Simulation summary

- Sr4Se3O [Pm-3m]: DFT (PBEsol) (remark: doubtful: the cell and its end members may not have kept one structure) mixing energy relative to SrO and SrSe in the Fm-3m structure 223.2 meV/atom